{"formula": "orthorhombic Te2O5", "sg": "Pna2_1", "case": "temperature: 300", "xc": "Boltzmann equation in the hybrid HSE06", "mean relative phonon linewidth at 300 K (HSE06) [%]": 1.5, "relative weight of the Wigner coherence term in κ_lat at 300 K (BTE with the HSE06 hybrid functional) [%]": 5.17}
{"formula": "cubic ThBeO3", "sg": "Pm-3m", "case": "(310) slab", "xc": "r2SCAN", "surface energy [J m-2]": 0.82}
{"formula": "cubic WSnO4", "sg": "P2_13", "xc": "r2SCAN+U", "D_calc [g/cm3]": 6.09}
{"formula": "orthorhombic NiDyB4", "sg": "Pbam", "xc": "r2SCAN", "remark": "4f moments left out", "magnetic moment [μ_B/atom]": 0.00}
{"formula": "orthorhombic Ga4InZn3Cd2As5S5", "sg": "Pmm2", "xc": "HSE06", "p-type Fermi surface complexity factor calculated with the HSE06 hybrid functional": 3.3, "minimum effective mass of holes over all directions at the HSE06 level [m_0]": 0.10, "minimum vertical separation between the two highest valence bands near the VBM (HSE06) [eV]": 0.21, "assured valence-band Fermi surface complexity factor N_v*K* from HSE06": 3.3, "assured hole DOS mass m_dh calculated with the HSE06 hybrid functional [m_0]": 0.54}
{"formula": "CuHgZnBr5", "sg": "C222", "xc": "r2SCAN+rVV10", "atomic volume [Å^3/atom]": 28.2}
{"formula": "orthorhombic HfGa2ZnN4", "sg": "Pmn2_1", "xc": "a fit to the RPA's screening (on r2SCAN's bands)", "screening parameter [Å⁻¹]": 1.40}
{"formula": "tetragonal Zn3Pd7", "sg": "P4/mmm", "xc": "LDA", "magnetic moment [μ_B/atom]": 0.00}
{"formula": "triclinic W3Si2O13", "sg": "P-1", "xc": "r2SCAN+U", "remark": "without LO-TO splitting", "highest-frequency Γ mode without LO–TO splitting [cm^-1]": 1220}
{"formula": "hexagonal Al8BeZn3O16", "sg": "P6_3mc", "xc": "an optimally tuned hybrid with spin-orbit coupling", "calculated band gap E_g [eV]": 7.83}
{"formula": "monoclinic IrCu2O5", "sg": "C2/c", "xc": "r2SCAN", "compression modulus [GPa]": 157}
{"formula": "trigonal Hf2TeO6", "sg": "P-31m", "xc": "HSE06", "calculated E_g (direct) [eV]": 3.25}
{"formula": "tetragonal Zr7HfO16", "sg": "I-4m2", "xc": "r2SCAN", "calculated band gap E_g [eV]": 4.65}
{"formula": "orthorhombic Th2BiLa2O3NTe", "sg": "Pmm2", "xc": "HSE06", "remark": "without spin-orbit coupling", "calculated band gap E_g [eV]": 0.64}
{"formula": "trigonal LaK2C6S2", "sg": "P-3m1", "xc": "r2SCAN", "atomic volume [Å^3/atom]": 18.1}
{"formula": "tetragonal In3Ag3Mg8", "sg": "P4/mmm", "xc": "PBEsol", "atomic volume [Å^3/atom]": 20.6}
{"formula": "Ti3Nb2CN4", "sg": "R-3m", "xc": "r2SCAN", "α²F-weighted log-average phonon energy from r2SCAN [meV]": 24.8, "clean-limit London penetration depth (r2SCAN) [nm]": 44, "ξ_0 (clean limit, r2SCAN) [nm]": 20, "relative spread of the superconducting gap Δ_k across the Fermi surface in r2SCAN [%]": 31, "λ_ep⟨(ħω)²⟩ with the r²SCAN functional [meV²]": 1259}
{"formula": "tetragonal Mn5CoO4", "sg": "P4mm", "xc": "r2SCAN", "compression modulus [GPa]": 120}
{"formula": "tetragonal Cr2PrSi2C", "sg": "P4/mmm", "case": "(001) slab", "xc": "r2SCAN", "work function Φ [eV]": 2.38}
{"formula": "RbBaTiTaO6", "sg": "R3m", "xc": "r2SCAN", "compression modulus [GPa]": 115}
{"formula": "alpha-AlLiO2", "xc": "a fit to the RPA's screening (on r2SCAN's bands)", "screening parameter [Å⁻¹]": 1.48}
{"formula": "cubic AlCo3Fe4", "sg": "Im-3m", "xc": "r2SCAN", "magnetic moment [μ_B/atom]": 2.12}
{"formula": "tetragonal GaInN2", "sg": "I-42d", "case": "temperature: 300", "xc": "r2SCAN+rVV10", "lattice thermal conductivity along [001] at 300 K obtained by solving the BTE with r2SCAN force constants [W/m-K]": 61.74, "increase in lattice thermal conductivity on isotopic purification at 300 K (dispersion-corrected r2SCAN) [%]": 4.8}
{"formula": "cubic Hg4Pt", "sg": "Im-3m", "case": "(100) slab", "xc": "r2SCAN", "surface energy [J m-2]": 0.80}
{"formula": "trigonal Al4ZnP4S", "sg": "P3m1", "case": "temperature: 300, grain: 20", "xc": "Boltzmann equation in r2SCAN", "κ_l,avg (300 K, phonon BTE, r2SCAN) [W/m-K]": 27.56, "lowest principal lattice thermal conductivity at 300 K from the phonon Boltzmann equation with r2SCAN force constants [W/m-K]": 15.39, "max-to-min anisotropy ratio of the phonon thermal conductivity at 300 K from r²SCAN BTE calculations": 2.19, "average phonon broadening relative to mode frequency at 300 K from the BTE with the r2SCAN functional [%]": 0.70, "Wigner coherence term as a fraction of the total lattice thermal conductivity at 300 K (r2SCAN, Boltzmann transport) [%]": 0.84, "orientationally averaged lattice thermal conductivity κ_lat for 20 nm grains at 300 K from the Boltzmann transport equation with r2SCAN [W/m-K]": 6.26}
{"formula": "Cu3Hg2Ga3Ge4Te16", "sg": "P-4", "xc": "phonons at Γ and the response to a field (r2SCAN)", "low-frequency dielectric constant used as input to AMSET": 15.1, "effective PO phonon energy ħω_PO [meV]": 12}
{"formula": "Sr3Mg2CdZn3Sb6", "sg": "P31m", "case": "(10-10) surface", "xc": "r2SCAN", "surface energy [J m-2]": 0.54}
{"formula": "tetragonal Sc3O4", "sg": "I4/mmm", "xc": "r2SCAN", "calculated band gap E_g [eV]": 0.00}
{"formula": "trigonal SnPt2S6", "sg": "P-3m1", "xc": "r2SCAN+rVV10", "magnetic moment [μ_B/atom]": 0.00}
{"formula": "monoclinic Ga2OF4", "sg": "Cc", "case": "(111) slab", "xc": "PBEsol", "surface energy [J m-2]": 0.69}
{"formula": "monoclinic GeSe2", "sg": "P2_1/c", "xc": "r2SCAN+rVV10", "atomic volume [Å^3/atom]": 27.6}
{"formula": "tetragonal BaNa2O", "sg": "P4/nmm", "case": "(110) slab", "xc": "r2SCAN", "surface energy [J m-2]": 0.27}